Simulation summary

Task: estimate the scalar-relativistic r2SCAN result for a single gas-phase pair of neutral Ti and Mn atoms (lowest electronic state found, interaction energy divided by the bare nuclear Coulomb repulsion) (remark: not checked against measurements).
Answer: ratio of the interatomic potential to the unscreened nuclear Coulomb repulsion at 0.5 Å 0.0648, ratio of the interatomic potential to the unscreened nuclear Coulomb repulsion at 0.6 Å 0.0400 and ratio of the interatomic potential to the unscreened nuclear Coulomb repulsion at 0.7 Å 0.0246